Computed values

compound; space group; case; functional; remark; result
LaNi4Zn2 (101); I4/mmm; 11.7 Å film; hybrid DFT (HSE06); -; calculated E_g 0.00 eV
RbH4VO2F4; C2/c; -; DFT (r2SCAN); -; largest local spin magnetic moment μ_spin 1.627 μ_B
β1-K2ThF6; -; -; B1WC; -; "calculated maximum bandgap in the neighbourhood of the Fermi energy 8.586 eV; calculated energy separation between the highest filled and lowest empty states 8.586 eV"
Ti5Mo3; P4/mmm; -; PET-OMAD-S (machine-learned potential); without LO-TO splitting; highest phonon wavenumber at q = 0 (without LO–TO splitting) 268 1/cm